DFT results

Calculations on an In atom (neighbours O at 2.01, 2.03 and 2.16 Å; H at 1.84 Å; nearest metal Zn at 3.27 Å; 1.84 Å from the defect) at an O vacancy holding two H (charge +2; as one H on metal and a hydroxyl; the missing O was bonded to 2 In and 1 Zn; nearest metals In at 2.1 Å, Zn at 2.1 Å, In at 2.2 Å, Ga at 2.9 Å and Zn at 3.4 Å) in amorphous InGaZnO4 (cooled at 3 K/ps) with LAK ΔSCF on r2SCAN geometries (remark: not checked against measurements; a learned potential made the glass; without the cell's charged background, about 0.2 eV higher per unit of positive charge) yield an In 3d core-level shift (CLS) from the mean In binding energy in the pristine film of 0.39 eV.